Computed values

PBEsol gives Ge5SSe3Te (R3m) a formation energy per atom of -0.21 eV atom⁻¹.
rSCAN gives ScIn2AlN4 (#6) a formation energy per atom of -0.91 eV atom⁻¹.
AM05 gives Sc4Te5Se (C2) (remark: doubtful: it includes the strain energy of another functional's geometry) a formation energy per atom of -1.27 eV atom⁻¹.
MS0 gives Ca2La2Pd2CuAg (#8) (remark: doubtful: it includes the strain energy of another functional's geometry) a formation energy per atom of -0.51 eV atom⁻¹.